Computed values

At the SCAN level, AgAlLi₂N₂ in Pmn2₁ shows an electron band mass of 0.35 mₑ. At the DFT (PBEsol) level, Ni2CuSn in Pmm2 shows a DOS within ~0.2 eV of EF of 0.569 states/eV per atom.